We ran HSE06 on r2SCAN geometries on CdTe (F-43m) at a substitutional Na doping level of 9.0×10²⁰ cm⁻³ (Cd-site dopant fraction x = 6.25%) (ordered neutral dopants, r2SCAN+rVV10 lattice parameters of the pristine host, spin-orbit coupling neglected) (remark: not checked against measurements) and found that its number of free holes per dopant is 1 and its calculated band gap of the undoped host is 1.541 eV.
When heavily silicon-doped BP (F-43m, 2.7×10²¹ dopant atoms/cm³ on 6.25% of the phosphorus sites) (periodic dopants in charge state q = 0, undoped lattice parameters from r2SCAN, w/o SOC) is calculated with TASK on r2SCAN geometries (remark: not checked against measurements), the number of free holes per dopant is 1.
When GaP (F-43m) with Cd on 6.25% of the Ga sites (1.5×10²¹ cm⁻³) (periodic array of neutral dopants, at the undoped r2SCAN lattice, no spin-orbit coupling) is calculated with r2SCAN (remark: not checked against measurements), the number of free holes per dopant is 1.